First-principles data

compound, system, method, remark, net μ_spin per cell [Bohr magnetons], maximum local spin moment [Bohr magnetons]
wurtz-stannite CdAg2SiS4, "Cu_Cd, site fraction 1/4", PBEsol, doubtful, 0.320, 0.052